Simulation summary

Al3CaFe2 (space group Cmcm, orthorhombic), neutral V_Fe center, 24-atom supercell / GGA-PBEsol / density of states within about 0.4 eV of the Fermi level: 0.688 states/eV per atom / spin polarisation near the Fermi level: -12.90 % / net spin moment of the cell: 7.4 μB / largest spin moment on one atom: 1.384 μB
CoPTa4 (space group P4/mcc, tetragonal), C_P center, 1/4 substitution / optB88-vdW / density of states within about 0.4 eV of the Fermi level: 0.770 states/eV per atom
AuCoTi2 (space group P2_1/m, monoclinic) / r2SCAN meta-GGA / density of states within about 0.4 eV of the Fermi level: 0.784 states/eV per atom
NiV7 (space group Im-3m, cubic) / vdW-DF3-opt2 / density of states within about 0.4 eV of the Fermi level: 1.371 states/eV per atom
FeHfP (space group Pnma, orthorhombic) / r2SCAN meta-GGA / density of states within about 0.4 eV of the Fermi level: 0.618 states/eV per atom
AsGa5InN5 (space group Cm, monoclinic) / SG4 / density of states within about 0.4 eV of the Fermi level: 0.050 states/eV per atom
MnPPd (space group P31m, trigonal), neutral V_P center (3-fold site), 27-atom supercell / HSE06 hybrid DFT / density of states within about 0.4 eV of the Fermi level: 0.302 states/eV per atom / spin polarisation near the Fermi level: 11.17 % / net spin moment of the cell: 35.55 μB / largest spin moment on one atom: 4.113 μB
Zr2Ti2Se5Te3 (space group P1), neutral Zr vacancy (next to 4 Se and 2 Te), 36-atom cell / mBEEF / density of states within about 0.4 eV of the Fermi level: 0.297 states/eV per atom
Zr3IrGa5 (space group P31m), neutral Ga vacancy (12-fold site), 27-atom cell / r2SCAN meta-GGA / density of states within about 0.4 eV of the Fermi level: 0.371 states/eV per atom
Ti2Pt2Se5Te3 (space group P3m1), neutral Se vacancy (site 1 of 5), 36-atom cell / rVV10 / density of states within about 0.4 eV of the Fermi level: 0.501 states/eV per atom / spin polarisation near the Fermi level: 16.13 % / net spin moment of the cell: 2.225 μB / largest spin moment on one atom: 0.610 μB
AlCu2GaPd2Zr2 (space group P-4m2, tetragonal), neutral V_Cu center, 32-atom supercell / r2SCAN+D3(BJ) / density of states within about 0.4 eV of the Fermi level: 0.431 states/eV per atom
Ti5Cu3 (space group P4/mmm), neutral Cu vacancy (site 1 of 2), 32-atom cell / DFT-LDA / density of states within about 0.4 eV of the Fermi level: 1.005 states/eV per atom
B4CoFe4Ni3 (space group Amm2, orthorhombic), neutral B_Fe center (next to 4 B, 1 Co, 3 Fe and 7 Ni), 36-atom supercell / GGA-PBEsol / density of states within about 0.4 eV of the Fermi level: 0.883 states/eV per atom / spin polarisation near the Fermi level: -25.95 % / net spin moment of the cell: 20.12 μB / largest spin moment on one atom: 1.787 μB
PdPt2 (space group I4/mmm, tetragonal), Co_Pt center, 1/18 substitution / GGA-PBEsol / density of states within about 0.4 eV of the Fermi level: 1.495 states/eV per atom / spin polarisation near the Fermi level: -8.92 % / largest spin moment on one atom: 2.171 μB
A15 AuTa3 (space group Pm-3n, cubic), Hf_Ta center, 1/24 substitution / AM05 (remark: doubtful: the average over energy may be far from the value at the Fermi level itself, and can even change the other way) / density of states within about 0.4 eV of the Fermi level: 1.094 states/eV per atom
Al6CoRh2Ru3 (space group Cmmm, orthorhombic), neutral V_Al center (14-fold site), 36-atom supercell / GGA-PBEsol / density of states within about 0.4 eV of the Fermi level: 0.629 states/eV per atom